Calculated properties

[DFT-LDA] LiNbO3-type zinc tin trioxide [R3c] (remark: doubtful: it includes the strain energy of another functional's geometry): formation energy = -1.9 eV per atom
[HSE06 hybrid DFT] Rh2Cu3 [R-3m]: formation energy = 0.0 eV per atom